Simulation summary

## BaY2O4 in Fd-3m
PBEsol results
bulk modulus B: 113 GPa

## Cd1 Cu4 Sc1 in F-43m, no. 216
TM results
formation energy: -0.22 eV per atom

## TiTeH2 in R-3m, on the lattice of HfTeH2
LDA results
density of states N(E) averaged over approximately EF ± 0.2 eV: 0.199 states/eV per atom

## LaGaTe2 in Pmc21
r2SCAN results
formation energy: -1.28 eV per atom